{"formula": "orthorhombic ZrVIr", "sg": "Imma, #74", "case": "193Ir Mössbauer effect", "xc": "DFT-r2SCAN", "quadrupole splitting (Ir) [mm/s]": -1.75, "field gradient Vzz (Ir) [×10²¹ V/m²]": -10.6, "field gradient's asymmetry (Ir)": 0.66}
{"formula": "BaAgAu2Zn", "sg": "I-4m2", "case": "197Au Mössbauer spectrum", "xc": "DFT-r2SCAN", "quadrupole splitting (Au) [mm/s]": -1.98, "field gradient Vzz (Au) [×10²¹ V/m²]": -18.5, "field gradient's asymmetry (Au)": 0.23}
{"formula": "tetragonal IrPt3", "sg": "P4/nmm, #129", "case": "193Ir Mössbauer effect", "xc": "DFT-r2SCAN", "quadrupole splitting (Ir) [mm/s]": -0.42, "field gradient Vzz (Ir) [×10²¹ V/m²]": -2.76, "field gradient's asymmetry (Ir)": 0.00}
{"formula": "hexagonal Sc3PtAuIn3", "sg": "P-6, #174", "case": "197Au Mössbauer effect", "xc": "DFT-r2SCAN", "quadrupole splitting (Au) [mm/s]": 1.40, "field gradient Vzz (Au) [×10²¹ V/m²]": 13.2, "field gradient's asymmetry (Au)": 0.00}
{"formula": "orthorhombic Pt3Au2In8", "sg": "Cmmm, #65", "case": "197Au Mössbauer effect", "xc": "DFT-r2SCAN", "quadrupole splitting (Au) [mm/s]": 0.74, "field gradient Vzz (Au) [×10²¹ V/m²]": 6.96, "field gradient's asymmetry (Au)": 0.09}
{"formula": "tetragonal NiCu6Au", "sg": "P4/mmm, #123", "case": "197Au Mössbauer effect", "xc": "DFT-r2SCAN", "quadrupole splitting (Au) [mm/s]": -0.17, "field gradient Vzz (Au) [×10²¹ V/m²]": -1.64, "field gradient's asymmetry (Au)": 0.00}
{"formula": "monoclinic Zr2Au", "sg": "C2/m, #12", "case": "197Au Mössbauer effect", "xc": "DFT-r2SCAN", "quadrupole splitting (Au) [mm/s]": -2.33, "field gradient Vzz (Au) [×10²¹ V/m²]": -20.4, "field gradient's asymmetry (Au)": 0.68}
{"formula": "orthorhombic Pt2AuZn8", "sg": "Immm, #71", "case": "197Au Mössbauer effect", "xc": "DFT-r2SCAN", "quadrupole splitting (Au) [mm/s]": -0.95, "field gradient Vzz (Au) [×10²¹ V/m²]": -8.72, "field gradient's asymmetry (Au)": 0.41}
{"formula": "orthorhombic VIrP", "sg": "Pnma, #62", "case": "193Ir Mössbauer effect", "xc": "DFT-r2SCAN", "quadrupole splitting (Ir) [mm/s]": -0.90, "field gradient Vzz (Ir) [×10²¹ V/m²]": -5.69, "field gradient's asymmetry (Ir)": 0.41}
{"formula": "Sr3Ir2In3", "sg": "C2/m", "case": "193Ir Mössbauer spectrum", "xc": "DFT-r2SCAN", "quadrupole splitting (Ir) [mm/s]": 2.42, "field gradient Vzz (Ir) [×10²¹ V/m²]": 15.5, "field gradient's asymmetry (Ir)": 0.29}
{"formula": "Mg2Ni3IrSi4", "sg": "P-4m2", "case": "193Ir Mössbauer spectrum", "xc": "DFT-r2SCAN", "quadrupole splitting (Ir) [mm/s]": 1.30, "field gradient Vzz (Ir) [×10²¹ V/m²]": 8.44, "field gradient's asymmetry (Ir)": 0.00}
{"formula": "Y2FeIrSi2", "sg": "P-4m2", "case": "193Ir Mössbauer spectrum", "xc": "DFT-r2SCAN", "quadrupole splitting (Ir) [mm/s]": 1.20, "field gradient Vzz (Ir) [×10²¹ V/m²]": 7.76, "field gradient's asymmetry (Ir)": 0.07}
{"formula": "Mn3Ir", "sg": "Pmmn", "case": "193Ir Mössbauer spectrum", "xc": "DFT-r2SCAN", "quadrupole splitting (Ir) [mm/s]": 1.46, "field gradient Vzz (Ir) [×10²¹ V/m²]": 9.30, "field gradient's asymmetry (Ir)": 0.33}
{"formula": "orthorhombic Ca2NiIrSn4", "sg": "Amm2, #38", "case": "193Ir Mössbauer effect", "xc": "DFT-r2SCAN", "quadrupole splitting (Ir) [mm/s]": -1.77, "field gradient Vzz (Ir) [×10²¹ V/m²]": -10.7, "field gradient's asymmetry (Ir)": 0.68}
{"formula": "Pt2AgAu", "sg": "C2/m", "case": "197Au Mössbauer spectrum", "xc": "DFT-r2SCAN", "quadrupole splitting (Au) [mm/s]": 0.80, "field gradient Vzz (Au) [×10²¹ V/m²]": 7.22, "field gradient's asymmetry (Au)": 0.51}
{"formula": "hexagonal Y3Mg3CuAuAl", "sg": "P-6, #174", "case": "197Au Mössbauer effect", "xc": "DFT-r2SCAN", "quadrupole splitting (Au) [mm/s]": 2.37, "field gradient Vzz (Au) [×10²¹ V/m²]": 22.4, "field gradient's asymmetry (Au)": 0.00}